Simulation summary

formula; space group; system; theory; remark; result; experiment
SrAuGe3; I4mm; -; SevenNet-0 (machine-learned potential); -; "elastic stiffness coefficient c44 9.37 GPa; Voigt-Reuss-Hill Poisson ratio ν_VRH 0.436; longitudinal acoustic velocity (polycrystalline average) 3.143 km s⁻¹; isotropic aggregate VS 1.058 km s⁻¹; Debye temperature ΘD from the average sound velocity 126.9 K"; -
AlGa2; Fd-3m; -; MS-B86bl; -; volume 17.8 Å³ per atom; -
Ti6In2ON; Fm-3m; -; PBEsol+DMFT; -; "max. long-lived d moment (PM state) 0.361 Bohr magnetons; highest instantaneous on-site magnetic moment of the d electrons 1.645 Bohr magnetons; quasiparticle mass renormalization 1.377"; -
Ru3Zn; P-6m2; +2% biaxial strain in the (10-10) plane; DFT (r2SCAN); -; frequency of the lowest Γ-point optical mode (negative values denote imaginary frequencies) 85.17 cm⁻¹; -
NiRhCo8; P4/m; -; DFT (r2SCAN); -; volume 11.2 Å³ per atom; -
In6AsPS4; C2/m; -; DFT (LDA); doubtful: it includes the strain energy of another functional's geometry; formation energy per atom -0.41 eV/atom; -
La3AlC; Pm-3m; -; r2SCAN-L; -; volume 28.2 Å³ per atom; -
Cd3BeSeTe3; Pmm2; -; PET-OMAD-S (machine-learned potential); -; frequency of the lowest Γ-point optical mode (negative values denote imaginary frequencies) 35.33 cm⁻¹; -
Li2BaSnTe2Se2; Fmm2; -; DFT (r2SCAN); without LO-TO splitting; maximum zone-center phonon frequency (no LO-TO splitting) 327 cm⁻¹; -
Sr2AgAuPd2Si4; C222; -; r2SCAN+rVV10; -; formation energy per atom -0.59 eV/atom; -
LaAu2AgZn2; P-3m1; -; hybrid DFT (HSE06); -; calculated band gap Eg 0.00 eV; -
CuRh3; I4/mmm; -; r2SCAN+rVV10; -; "density of states N(E) averaged over approximately EF ± 0.2 eV 1.104 states/eV per atom; Fermi-surface average of vF 3.337 10⁵ m/s"; -
ordered AlP0.25As0.5Sb0.25; R3m; at 1.5 GPa; GFN1-xTB (tight binding); -; volume 21.9 Å³ per atom; -
AgNi2AlO4; I-42m; -; hybrid DFT (HSE06); -; max. atomic spin moment ms 1.705 Bohr magnetons; -
Re2FeAl; Pmmm; -; AM05; -; magnetic moment 0.21 Bohr magnetons per atom; -
Sc2PbTiO6; R3; -; DFT (PBEsol); -; formation energy per atom -2.93 eV/atom; -
SrRh2Ge2; I4/mmm; -; PBEsol+SOC; -; calculated band gap Eg 0.00 eV; -
V3Ni2; I4/mmm; +1% uniaxial strain along [001]; DFT (r2SCAN); without LO-TO splitting; maximum zone-center phonon frequency (no LO-TO splitting) 305 cm⁻¹; -
α-TiPt; -; +2% biaxial strain in the (001) plane, other dimensions held; hybrid DFT (HSE06); without LO-TO splitting; maximum zone-center phonon frequency (no LO-TO splitting) 230 cm⁻¹; -
wurtzite beryllium sulfide; -; at 8 GPa; DFT (r2SCAN); -; "cell parameter a 3.353 Å; c-axis length 5.537 Å; density 2.530 g/cm^3; average nearest-neighbor distance ⟨dNN⟩ 2.059 Å; shortest bond length from S to its first coordination sphere 2.059 Å; longest center-to-vertex distance in the S coordination polyhedron 2.067 Å"; BeS (cubic, F-43m) at ambient pressure: density = 2.36 g/cm³ (298 K)
KRhSe2; R3m; -; PBEsol+SOC; -; calculated minimum vertical band gap 0.818 eV; -
SrFePtP2; I-4m2; -; DFT (r2SCAN); -; formation energy per atom -0.73 eV/atom; -
NiAu2Ga; Pmmm; -; DFT (LDA); -; "density of states N(E) averaged over approximately EF ± 0.2 eV 0.606 states/eV per atom; Fermi-surface average of vF 5.013 10⁵ m/s"; -
copper indium diselenide (CuInSe2); P-4m2; +1.5% biaxial strain in the (001) plane; DFT (LDA); -; "ΔE vs. the undeformed cell 2.046 meV/atom; average in-plane stress (σxx + σyy)/2 (tensile > 0) 0.905 GPa"; -
InZnAs2; P2/m; on the lattice of InAuAs2; BEEF-vdW; -; "density of states N(E) averaged over approximately EF ± 0.2 eV 0.473 states/eV per atom; Fermi-surface average of vF 6.551 10⁵ m/s"; -
Ag2ZnGeS4; Pc; -; DFT (r2SCAN); -; formation energy per atom -0.50 eV/atom; Ag2ZnGeS4 (phase not stated): formation enthalpy = -449.2 kJ/mol (298.15 K, from equilibrium with GeS, GeS2 and ZnS, extrapolated from about 500 K, EMF of galvanic cells)
Ag4TiSe4; I-42m; -; PET-OMAD-S+D3(BJ) (machine-learned potential); -; "elastic stiffness coefficient c11 88.26 GPa; elastic stiffness coefficient c12 55.16 GPa; elastic stiffness coefficient c13 53.56 GPa; elastic stiffness coefficient c33 67.12 GPa; elastic stiffness coefficient c44 -3.16 GPa"; -
Sc3In3GaN7; R3m; -; hybrid DFT (HSE06); -; calculated band gap Eg 2.16 eV; -
ordered In2.5Ga0.5Te2; C2/m; -; MACE-MPA-0 (machine-learned potential); -; incompressibility 24 GPa; -
ordered GeS0.2Se0.6Te0.2; R3m; -; HSEsol; -; volume 22.5 Å³ per atom; -
Sr2Ga3Ge; Pmm2; -; DFT (PBEsol); -; "density of states N(E) averaged over approximately EF ± 0.2 eV 0.331 states/eV per atom; arithmetic mean of the Voigt and Reuss shear moduli 40.56 GPa; Young's modulus (Voigt–Reuss–Hill average) 95.71 GPa; unscreened plasma energy averaged over polarisation directions 3.208 eV; direction-averaged resistivity scaling figure of merit (ρ0λ) 26.16 10⁻¹⁶ Ω m²; Voigt-Reuss-Hill Poisson ratio ν_VRH 0.180"; -
BaPt2Cu2; I4/mmm; -; DFT (PBEsol); -; "density of states N(E) averaged over approximately EF ± 0.2 eV 0.408 states/eV per atom; arithmetic mean of the Voigt and Reuss shear moduli 24.23 GPa; Young's modulus (Voigt–Reuss–Hill average) 67.48 GPa; elastic stiffness coefficient c11 147.3 GPa; elastic stiffness coefficient c12 55.82 GPa; elastic stiffness coefficient c13 104.4 GPa"; -